Q: What does PBE+D3(BJ) give for a 2D form of 2H-WSSe (layer count 2)?
A: The cleavage energy is 0.64 J m⁻².

Task: estimate the revPBE result for Ti3CN2 (P-3m1).
Answer: near-Fermi-level density of states (DOS, window half-width ≈ 0.4 eV) 0.374 states/eV per atom